RbAuC2 (space group P42/mmc) by HSE06 (remark: doubtful: two programs disagree under PBEsol) => ⟨d⟩ from the Au site to its 2 NNs 1.973 Å